First-principles data

compound & symmetry & system & functional & remark & result \\
\hline
VNbO$_{2}$Se$_{2}$ & Cmmm, No. 65 & - & BLYP & - & density of states within about 0.4 eV of the Fermi level 0.598 states/eV per atom; largest spin moment on one atom 1.052 μB \\
Nb2ZrMoO8 & Pmm2 & - & DFT-PBEsol & doubtful & density of states within about 0.4 eV of the Fermi level 0.850 states/eV per atom; largest spin moment on one atom 0.000 μB; spin polarisation near the Fermi level -41.16 % \\
Zn3Al2Ge3N8 & Cmm2 & at 2.5 GPa & DFT-PBEsol & doubtful & density of states within about 0.4 eV of the Fermi level 0.025 states/eV per atom \\
Ti3C2Ge & P63/mmc & - & WC & - & density of states within about 0.4 eV of the Fermi level 0.319 states/eV per atom \\